First-principles data

formula  symmetry  case  method  remark  density of states within about 0.4 eV of the Fermi energy [states/eV per atom]
SrMoF6  No. 148  -  DFT-LDA  doubtful: the average over energy may be far from the value at the Fermi level itself, and can even change the other way  0.515
La2Ni2Au  Cmmm  Ba substituting for La, 12.5% Ba  WC  -  0.785